Computed values

DFT (PBEsol) run on Ca2CdZnSe4 (P4/mmm) (remark: doubtful) finished: density of states within about 0.2 eV of the Fermi energy = 0.128 states/eV per atom
DFT (r2SCAN) run on B2 nickel monoaluminide (Pm-3m, no. 221) finished: density of states within about 0.2 eV of the Fermi energy = 0.404 states/eV per atom, Fermi velocity averaged over the Fermi surface = 7.495 10⁵ m/s
DFT (PBEsol) run on tetragonal La2Mn2O3Se2 (I4/mmm, no. 139), nonmagnetic calculation finished: density of states within about 0.2 eV of the Fermi energy = 0.918 states/eV per atom
DFT (PBEsol) run on rhombohedral Li3ZnSn (R3m, no. 160), +3.6% uniaxial strain parallel to [0001] finished: density of states within about 0.2 eV of the Fermi energy = 0.216 states/eV per atom
DFT (PBEsol) run on rhombohedral TiWN2 (R-3m, no. 166) finished: density of states within about 0.2 eV of the Fermi energy = 0.520 states/eV per atom, Fermi velocity averaged over the Fermi surface = 6.094 10⁵ m/s
RPBE run on trigonal AgCuIn (P3m1, no. 156) finished: density of states within about 0.2 eV of the Fermi energy = 0.276 states/eV per atom, Fermi velocity averaged over the Fermi surface = 10.59 10⁵ m/s
LDA (VWN) run on cubic perovskite CdTiO3 (Pm-3m) (remark: doubtful) finished: density of states within about 0.2 eV of the Fermi energy = 0.030 states/eV per atom
DFT (PBEsol) run on rhombohedral MnNiTe2 (R-3m, no. 166) finished: density of states within about 0.2 eV of the Fermi energy = 0.530 states/eV per atom, Fermi velocity averaged over the Fermi surface = 4.508 10⁵ m/s, spin polarisation of the electronic states near the Fermi level = 14.30 %, largest local spin magnetic moment μ_spin = 3.597 μB